Calculated properties

hydroxylated monoclinic HfO2(-111), with 2.3 terminal OH and 2.3 bridging OH per nm², surface Hf atom (bonded to 6 O, and to C of the adsorbate; 1.6 Å below the adsorbate-free surface's top heavy atom) beside intact adsorbed pyrrole, coverage 0.76 per nm² by r2SCAN ΔSCF on r2SCAN+rVV10 geometries (remark: its lab check passed, but had no case like this; its calibration, in a metal, may not carry over; less sure for a transition metal in a compound) -> Hf 4f7/2 core ionization energy (relative to the vacuum level of the surface with no adsorbate, calibrated using one experimental peak) 21.50 eV